RPBE predicts that the (0001) surface of corundum V2O3 (R-3c) (7.1 Å film) has a work function of 3.1 eV. When V2O3 (R-3c) is measured, the work function is 4.9 eV (photoemission spectroscopy).